Al10Ge2O19 (Cmc21) by DFT-r2SCAN → conduction-band density-of-states effective mass 0.74 mₑ, effective density of states in the conduction band at 300 K 1.6e+19 cm^-3, gap to the next-higher conduction band 1.12 eV, effective mass (holes) 8.3 mₑ, density of states effective mass of holes 8.4 mₑ, 300 K effective density of valence-band states N_V 6.1e+20 cm^-3